Calculations on a (001) slab of Li2O (P4_2/mnm) (4.6 Å thick film) with hybrid DFT (HSE06) yield a calculated E_g (direct) of 4.092 eV.
With HSE06+D3, we obtain for a sheet of HgPtCl6 (C2/m) (3 layers) a calculated E_g (direct) of 2.534 eV.